Calculated properties

At the PBEsol (partly with r2SCAN force constants) + T-matrix and Boltzmann transport level, a substitutional antimony dopant (Sb$_{Si}$) in diamond cubic elemental silicon (BTE-RTA, T = 300 K, q = +1, n$_{def}$ = 1e20 cm⁻³, carrier-phonon scattering not included) (remark: the same calculation in r2SCAN missed its lab check on dopants that give free carriers) shows a frequency up to which the spectral thermal conductivity integrates to 50% of κ$_{lat}$ of 1.5 THz and a phonon mean free path ℓ at which the normalised accumulated κ is 50% of 820 nm.

At the r2SCAN + T-matrix and Boltzmann transport level, silicon-site beryllium (Be$_{Si}$) in 3C-carborundum (1 × 10²⁰ cm⁻³ defects in the -1 charge state, 1 unpaired electron each, at 300 K in the relaxation time approximation, excluding scattering by free carriers) (remark: this method missed its lab check on dopants that give free carriers; the defect's scattering is probably a little low; leaves out scattering by the defect's spin or reorientation; may not be converged in the phonon mesh) shows a frequency up to which the spectral thermal conductivity integrates to 50% of κ$_{lat}$ of 3.5 THz and a phonon mean free path ℓ at which the normalised accumulated κ is 50% of 880 nm.

According to r2SCAN + T-matrix and Boltzmann transport, indium-site calcium (Ca$_{In}$) in zinc-blende indium(III) phosphide (F$\bar{4}$3m, #216) (BTE-RTA, T = 300 K, q = -1, n$_{def}$ = 1e20 cm⁻³, carrier-phonon scattering not included) (remark: this method missed its lab check on dopants that give free carriers; the defect's scattering is probably a little low) has a frequency up to which the spectral thermal conductivity integrates to 50% of κ$_{lat}$ of 1.1 THz and a phonon mean free path ℓ at which the normalised accumulated κ is 50% of 270 nm.

At the HSE06 (partly with r2SCAN force constants) + T-matrix and Boltzmann transport level, Nb on Ge's site in zinc-blende GeSi (F-43m) (ordered model, charge -1, 2 unpaired electrons, no free-carrier scattering, 1e20 defects/cm³, 300 K, relaxation-time approximation) (remark: the same calculation in r2SCAN missed its lab check on dopants that give free carriers; leaves out scattering by the defect's spin or reorientation; from a small supercell, whose images affect the defect strongly; the real, disordered material conducts heat much less well) shows a frequency up to which the spectral thermal conductivity integrates to 50% of κ$_{lat}$ of 1.4 THz and a phonon mean free path ℓ at which the normalised accumulated κ is 50% of 710 nm.

At the PBEsol (partly with r2SCAN force constants) + T-matrix and Boltzmann transport level, zinc-site sodium (Na$_{Zn}$) in rhombohedral IGZO (R3m, #160) (single-mode RTA at T = 300 K, ordered approximant, net defect charge -1 e, 1×10²⁶ defects/m³, e-ph scattering omitted) (remark: the same calculation in r2SCAN missed its lab check on dopants that give free carriers; the defect's scattering is probably a little low; the change in the bonds probably reaches beyond the atoms calculated; the real, disordered material conducts heat much less well) shows a frequency up to which the spectral thermal conductivity integrates to 50% of κ$_{lat}$ of 1.6 THz and a phonon mean free path ℓ at which the normalised accumulated κ is 50% of 210 nm.

According to PBEsol (partly with r2SCAN force constants) + T-matrix and Boltzmann transport, phosphorus-site antimony (Sb$_{P}$) in zinc-blende boron monophosphide (F$\bar{4}$3m, #216) (defect charge q = 0, n$_{def}$ = 1 × 10^20 cm^-3, T = 300 K, RTA solution) (remark: the same calculation in r2SCAN missed its lab check) has a frequency up to which the spectral thermal conductivity integrates to 50% of κ$_{lat}$ of 5.9 THz and a phonon mean free path ℓ at which the normalised accumulated κ is 50% of 100 nm.

According to PBEsol (partly with r2SCAN force constants) + T-matrix and Boltzmann transport, gallium-site tantalum (Ta$_{Ga}$) in corundum-type gallia (BTE-RTA, T = 300 K, q = +2, n$_{def}$ = 1e20 cm⁻³, carrier-phonon scattering not included) (remark: the same calculation in r2SCAN missed its lab check on dopants that give free carriers; the defect's scattering is probably a little low) has a frequency up to which the spectral thermal conductivity integrates to 50% of κ$_{lat}$ of 2.2 THz and a phonon mean free path ℓ at which the normalised accumulated κ is 50% of 58 nm.

At the HSE06 (partly with r2SCAN force constants) + T-matrix and Boltzmann transport level, interstitial N in C (Fd-3m) (charge -1, no free-carrier scattering, 1e20 defects/cm³, 300 K, relaxation-time approximation) (remark: the same calculation in r2SCAN missed its lab check on dopants that give free carriers; from a small supercell, whose images affect the defect strongly) shows a frequency up to which the spectral thermal conductivity integrates to 50% of κ$_{lat}$ of 6.1 THz and a phonon mean free path ℓ at which the normalised accumulated κ is 50% of 2200 nm.

According to HSE06 (partly with r2SCAN force constants) + T-matrix and Boltzmann transport, interstitial hydrogen (H$_{i}$) in α-beryllia (BTE-RTA, T = 300 K, q = +1, n$_{def}$ = 1e20 cm⁻³, carrier-phonon scattering not included) (remark: the same calculation in r2SCAN missed its lab check on dopants that give free carriers; the defect's scattering is probably a little low; rough, as an atom is too loosely held to be harmonic) has a frequency up to which the spectral thermal conductivity integrates to 50% of κ$_{lat}$ of 9.8 THz and a phonon mean free path ℓ at which the normalised accumulated κ is 50% of 47 nm.

At the r2SCAN + T-matrix and Boltzmann transport level, gallium-site tantalum (Ta$_{Ga}$) in zinc-blende gallium(III) phosphide (defect conc. 1E20/cm³, zero charge, 2 unpaired e⁻, temp. 300 K, relaxation-time approx.) (remark: this method missed its lab check; leaves out scattering by the defect's spin or reorientation) shows a frequency up to which the spectral thermal conductivity integrates to 50% of κ$_{lat}$ of 1.4 THz and a phonon mean free path ℓ at which the normalised accumulated κ is 50% of 440 nm.

At the r2SCAN + T-matrix and Boltzmann transport level, magnesium-site platinum (Pt$_{Mg}$) in B1 magnesia (defect conc. 1E20/cm³, zero charge, 2 unpaired e⁻, temp. 300 K, relaxation-time approx.) (remark: this method missed its lab check; leaves out scattering by the defect's spin or reorientation) shows a frequency up to which the spectral thermal conductivity integrates to 50% of κ$_{lat}$ of 7.2 THz and a phonon mean free path ℓ at which the normalised accumulated κ is 50% of 20 nm.

At the r2SCAN + T-matrix and Boltzmann transport level, interstitial Mg in wurtzite AlN (P63mc) (charge +2, no free-carrier scattering, 1e20 defects/cm³, 300 K, relaxation-time approximation) (remark: this method missed its lab check on dopants that give free carriers; the defect's scattering is probably a little low) shows a frequency up to which the spectral thermal conductivity integrates to 50% of κ$_{lat}$ of 3.4 THz and a phonon mean free path ℓ at which the normalised accumulated κ is 50% of 660 nm.

At the r2SCAN + T-matrix and Boltzmann transport level, P on Sb's site in AlSb (F-43m) (neutral, 1e20 defects/cm³, 300 K, relaxation-time approximation) (remark: this method missed its lab check) shows a frequency up to which the spectral thermal conductivity integrates to 50% of κ$_{lat}$ of 1.2 THz and a phonon mean free path ℓ at which the normalised accumulated κ is 50% of 490 nm.

According to r2SCAN + T-matrix and Boltzmann transport, a vacancy on Sn's site in rutile stannic oxide (P4$_2$/mnm, #136) (BTE-RTA, T = 300 K, q = -4, n$_{def}$ = 1e20 cm⁻³, carrier-phonon scattering not included) (remark: this method missed its lab check on dopants that give free carriers; the defect's scattering is probably a little low; the change in the bonds probably reaches beyond the atoms calculated; a lower structure may have been missed; this charge state may not be the stable one) has a frequency up to which the spectral thermal conductivity integrates to 50% of κ$_{lat}$ of 2.2 THz and a phonon mean free path ℓ at which the normalised accumulated κ is 50% of 61 nm.

According to r2SCAN + T-matrix and Boltzmann transport, a vacancy on O's site in bixbyite indium sesquioxide (Ia$\bar{3}$, #206) (BTE-RTA, T = 300 K, q = +2, n$_{def}$ = 1e20 cm⁻³, carrier-phonon scattering not included) (remark: this method missed its lab check on dopants that give free carriers; the defect's scattering is probably a little low; the change in the bonds probably reaches beyond the atoms calculated; a lower structure may have been missed; this charge state may not be the stable one) has a frequency up to which the spectral thermal conductivity integrates to 50% of κ$_{lat}$ of 1.4 THz and a phonon mean free path ℓ at which the normalised accumulated κ is 50% of 120 nm.

According to r2SCAN + T-matrix and Boltzmann transport, C on As's site in zinc-blende GaAs (F-43m) (charge -1, no free-carrier scattering, 1e20 defects/cm³, 300 K, relaxation-time approximation) (remark: this method missed its lab check on dopants that give free carriers; the defect's scattering is probably a little low) has a frequency up to which the spectral thermal conductivity integrates to 50% of κ$_{lat}$ of 1.5 THz and a phonon mean free path ℓ at which the normalised accumulated κ is 50% of 280 nm.

At the PBEsol (partly with r2SCAN force constants) + T-matrix and Boltzmann transport level, hafnium-site yttrium (Y$_{Hf}$) in m-hafnium dioxide (BTE-RTA, T = 300 K, q = -1, n$_{def}$ = 1e20 cm⁻³, carrier-phonon scattering not included) (remark: the same calculation in r2SCAN missed its lab check on dopants that give free carriers; the defect's scattering is probably a little low; the host's anharmonic force constants fit less well than usual) shows a frequency up to which the spectral thermal conductivity integrates to 50% of κ$_{lat}$ of 2.2 THz and a phonon mean free path ℓ at which the normalised accumulated κ is 50% of 43 nm.

According to PBEsol (partly with r2SCAN force constants) + T-matrix and Boltzmann transport, N on O's site in α-Al2O3 (R-3c) (charge +5, N relaxed off the site, like an interstitial beside a vacancy, no free-carrier scattering, 1e20 defects/cm³, 300 K, relaxation-time approximation) (remark: the same calculation in r2SCAN missed its lab check on dopants that give free carriers; the defect's scattering is probably a little low) has a frequency up to which the spectral thermal conductivity integrates to 50% of κ$_{lat}$ of 3.5 THz and a phonon mean free path ℓ at which the normalised accumulated κ is 50% of 70 nm.

At the PBEsol (partly with r2SCAN force constants) + T-matrix and Boltzmann transport level, interstitial silicon (Si$_{i}$) in zinc-blende aluminium arsenide (F$\bar{4}$3m, #216) (BTE-RTA, T = 300 K, q = +2, n$_{def}$ = 1e20 cm⁻³, carrier-phonon scattering not included) (remark: the same calculation in r2SCAN missed its lab check on dopants that give free carriers; the defect's scattering is probably a little low) shows a frequency up to which the spectral thermal conductivity integrates to 50% of κ$_{lat}$ of 1.3 THz and a phonon mean free path ℓ at which the normalised accumulated κ is 50% of 380 nm.

At the r2SCAN + T-matrix and Boltzmann transport level, zinc-site magnesium (Mg$_{Zn}$) in B4 zinc(II) oxide (defect charge q = 0, n$_{def}$ = 1 × 10^20 cm^-3, T = 300 K, RTA solution) (remark: this method missed its lab check) shows a frequency up to which the spectral thermal conductivity integrates to 50% of κ$_{lat}$ of 2.1 THz and a phonon mean free path ℓ at which the normalised accumulated κ is 50% of 120 nm.

According to PBEsol (partly with r2SCAN force constants) + T-matrix and Boltzmann transport, arsenic-site antimony (Sb$_{As}$) in zinc-blende indium(III) arsenide (defect charge q = 0, n$_{def}$ = 1 × 10^20 cm^-3, T = 300 K, RTA solution) (remark: the same calculation in r2SCAN missed its lab check; the host's gap nearly or wholly closes in this functional) has a frequency up to which the spectral thermal conductivity integrates to 50% of κ$_{lat}$ of 0.95 THz and a phonon mean free path ℓ at which the normalised accumulated κ is 50% of 300 nm.